compound, space group, system, functional, remark, result, expt.
monoclinic C1 Ge1 Si10 Sn4, Pm, -, DFT-PBE, -, average nearest-neighbor distance around Ge (CN = 4) 2.539 Å; average nearest-neighbor distance around C (CN = 4) 2.217 Å, -
tetragonal B2 C2 Y1, P4/mbm, -, DFT-r2SCAN, -, electronic density of states near the Fermi level (within about 0.2 eV) 0.172 states/eV per atom, -
As4Se3S3, -, sheet, DFT-PBEsol, doubtful, VBM depth below vacuum 5.82 eV, -
rhombohedral Al2 As3 In2 P1, R3m, "neutral P-on-Al antisite defect (next to 1 As and 3 P), 32-atom host supercell", DFT-PBEsol, -, mean outward displacement of first-shell atoms from the defect site 0.004 Å; largest atomic shift in the host crystal 0.177 Å, -
Al1 N1, -, "neutral native Al interstitial, 36-atom host supercell", DFT-r2SCAN, -, maximum local spin moment 0.049 Bohr magnetons, -
alpha-V2O5, Pmmn, "(010) surface, 17.4 Å thick", DFT (LDA), -, electron affinity χ 6.06 eV, V2O5 (Pmmn): electron affinity = 6.46 eV
cubic Cs1 K1 O1, F-43m, "(110) surface, 7.0 Å thick", HSE06@PBE, -, electron affinity χ 1.20 eV, -
tetragonal As2 Co1 Li2 Mn1, P-4m2, "(001) surface, 18.7 Å thick", PW91, doubtful, electronic density of states near the Fermi level (within about 0.2 eV) 0.623 states/eV per atom; spin polarization around the Fermi energy -30.14 %; maximum local spin moment 2.058 Bohr magnetons, -
TaNbO5, P2/m, "P substituting for O (site 2 of 6), 1 in 20", SevenNet-0 (machine-learned potential), -, substitution energy 4.49 eV, -
AlGa3N4, P3m1, "neutral Al vacancy, 32-atom cell", PBEsol0, "doubtful: the moment doesn't fit the electron count, so bands are partly filled on this k-mesh", theoretical largest E_g near the Fermi energy 1.673 eV; theoretical HOMO-LUMO gap 0.000 eV; net spin magnetisation per cell 1.5 Bohr magnetons; maximum local spin moment 0.598 Bohr magnetons, "Al0.25Ga0.75N (alloy): optical gap = 4.2 eV (film, nanostructure, 10 K, approximate absorption edge, waveguide layer in GaN quantum dot heterostructure, photoluminescence excitation)"
BaCa5, C2/m, -, SevenNet-l3i5 (machine-learned potential), -, E_form 0.01 eV/atom, -
orthorhombic ordered W0.5Mo0.5Si2, Cmme, "(110) surface, 3.9 Å thick", DFT-PBE, doubtful: it includes the strain energy of another functional's geometry, γ_surf 2.49 J/m2, -